DFT results

formula, space group, system, functional, remark, result
Hf6CuZn5 intermetallic, C2/m, "point defect Au_{Zn} (site 1 of 3), substitution level 1/10", mBEEF, -, "near-Fermi-level density of states (DOS, window half-width ≈ 0.4 eV) 0.656 states/eV per atom"
ZrCoNiSn intermetallic, F-43m, -, PBEsol, -, "near-Fermi-level density of states (DOS, window half-width ≈ 0.2 eV) 0.960 states/eV per atom; mean magnitude of the group velocity on the Fermi surface 2.348 10⁵ m/s; polycrystalline shear modulus in the Voigt-Reuss-Hill approximation 50.48 GPa; isotropic Young's modulus in the Voigt–Reuss–Hill (VRH) scheme 138.0 GPa; C11 218.3 GPa; C12 149.5 GPa"
Ti4GaC2Se, P-6m2, "point defect Nb_{Ti} (site 2 of 2), substitution level 1/16", PBEsol, -, "near-Fermi-level density of states (DOS, window half-width ≈ 0.4 eV) 0.327 states/eV per atom"
ZrIrCuAl intermetallic, F-43m, -, WC, doubtful: it includes the strain energy of another functional's geometry, formation energy -0.6 eV/atom
copper zinc bromide Cu2ZnBr4, P-42m, -, PET-OMat-S+D3(BJ) (machine-learned potential), -, V/N 24 A^3/atom
NpTe, Fm-3m, "Ta substituting for Np, 1 in 16", PBEsol, -, "near-Fermi-level density of states (DOS, window half-width ≈ 0.4 eV) 3.182 states/eV per atom; spin polarization ratio near the Fermi energy 84.78 %; total spin magnetic moment of the cell 65.79 μB; largest on-site spin moment 3.924 μB"
cadmium tin zinc telluride CdSnZn2Te4, I-4, "(100) facet, 13.0 Å thick", PBEsol, "doubtful: the cells may differ in a second way, such as a distortion that only some of them made, so their differences needn't come from the stated change", conduction band minimum below the vacuum level 4.1 eV
ruthenium silicide Ru2Si, Pnma, "point defect Fe_{Ru} (site 2 of 2), substitution level 1/16", PET-OMat-S (machine-learned potential), -, substitution energy E_sub 0.2 eV
Li8Pb3 intermetallic, C2/m, -, r²SCAN, -, "near-Fermi-level density of states (DOS, window half-width ≈ 0.4 eV) 0.216 states/eV per atom"
barium molybdenum telluride BaMo6Te8, R-3, "neutral point defect Mo_{Te} (3-fold site), 30-atom supercell, referenced to the pure elements", LDA, doubtful: it includes the strain energy of another functional's geometry, E_f 4.0 eV
LaMn2Al2C, P4/mmm, "neutral Al vacancy, 24-atom cell", r²SCAN, doubtful: the cell may not be fully relaxed, "near-Fermi-level density of states (DOS, window half-width ≈ 0.4 eV) 0.540 states/eV per atom; spin polarization ratio near the Fermi energy 15.13 %; total spin magnetic moment of the cell 20.38 μB; largest on-site spin moment 2.759 μB"
Hf6PdIn2 intermetallic, P-62m, "point defect Cd_{In}, substitution level 1/6", LDA, -, "near-Fermi-level density of states (DOS, window half-width ≈ 0.4 eV) 1.030 states/eV per atom"
Sc8P4Se3S, Fmm2, -, PET-OMAD-S (machine-learned potential), -, transverse wave speed c_T in a polycrystalline solid 3.792 km s⁻¹; θ_D from elastic constants 471.6 K
Fe6Co3Pt2Ni, P4mm, "Cu substituting for Co (14-fold site), 16.7% Cu", PBEsol, -, cell parameter a 2.665 Å; lattice parameter c 19.97 Å; mean dopant-site bond length (CN = 14) 2.619 Å; relative change in volume per atom 0.402 %
Sr4SbBr5(010) slab, C2/m, 4.6 Å thick, r²SCAN, -, specific surface energy 0.4 J/m^2
CdHg2Zn5S8, P3m1, "Sb substituting for S (site 5 of 8), 1 in 24", r²SCAN, -, cell parameter a 3.933 Å; lattice parameter c 26.37 Å; mean dopant-site bond length (CN = 4) 2.580 Å; relative change in volume per atom 1.425 %